When tetragonal TiSrSb [I4/mmm, No. 139] (lattice fixed to that of SrScSb) is calculated with r²SCAN, the total magnetic moment per atom is 0.67 μB per atom.
When tetragonal Ca2RbCsSb2 [P4mm, No. 99] is calculated with RS-DDH, the calculated E_gap is 2.34 eV.
When cubic WO3 (+2.4% equibiaxial strain in (111)) is calculated with SevenNet-l3i5 (machine-learned potential) (remark: without LO-TO splitting), the maximum zone-center phonon frequency (no LO-TO splitting) is 580 cm-1.
When hexagonal Mn3Ge (+1.6% equibiaxial strain in (0001)) is calculated with PBEsol+DMFT, the largest long-lived d-shell local moment in the paramagnetic state is 3.245 Bohr magnetons and the largest equal-time local magnetic moment of any d shell is 3.478 Bohr magnetons.
When tetragonal SnCu2BeTe4 [I-4, No. 82] (under uniaxial strain of -0.8% in the [100] direction) is calculated with r²SCAN (remark: without LO-TO splitting), the maximum zone-center phonon frequency (no LO-TO splitting) is 422 cm-1.
We ran rev-vdW-DF2 on B4AsN3 [P-43m] and found that its ΔH_mix relative to BN (F-43m) and BAs (F-43m) is 660.5 meV/atom.
We ran r2SCAN0 on trigonal Cu2SrF6 [P-31m, No. 162] and found that its total magnetic moment per atom is 0.22 μB per atom.
We ran PBEsol on rhombohedral RhCu2CsCl6 [R-3, No. 148] (under 6 GPa pressure) and found that its average volume per atom is 21.8 Å³/atom.
We ran SevenNet-0 (machine-learned potential) on monoclinic PbGeSTe [Cm, No. 8] (remark: doubtful: it relaxed to a cell whose proportions differ from the given one's by over 8%) and found that its average volume per atom is 29.9 Å³/atom.
We ran HSE06+BSE on tetragonal RbHI2 [I4/mcm, No. 140] and found that its binding energy Eb of the lowest-energy direct exciton is 0.719 eV, its excitation energy of the lowest-lying bright excitonic state is 4.142 eV and its n at 589 nm including e–h interaction is 2.099.
We ran PBEsol on MgSc2O [R-3m] and found that its bulk modulus K is 80 GPa.
When monoclinic Cd2Cu2Ba2S5 [C2/m, No. 12] (under uniaxial strain of +2% in the [001] direction) is calculated with r²SCAN, the frequency of the lowest Γ-point optical mode (negative values denote imaginary frequencies) is 39.71 cm-1, the average ε∞ is 6.158 and the directionally averaged long-wavelength refractive index is 2.482.
When trigonal Al3Cu2Ir [P-3m1, No. 164] is calculated with r²SCAN, the average volume per atom is 13.1 Å³/atom.
When LiCu2SbS4 [I-42m] is calculated with BLYP, the calculated E_gap is 0.00 eV.
We ran r²SCAN on rhombohedral perovskite AlLaO3 (under uniaxial strain of +1.6% in the [0001] direction) and found that its E_strain is 3.319 meV/atom and its σ_uniaxial (tensile > 0) is 6.041 GPa.
We ran r2SCAN-L on monoclinic Zn4Mg2SSe2Te3 [Pm, No. 6] (remark: doubtful) and found that its directional harmonic mean hole mass ⟨1/mh*⟩⁻¹ is 0.345 m₀.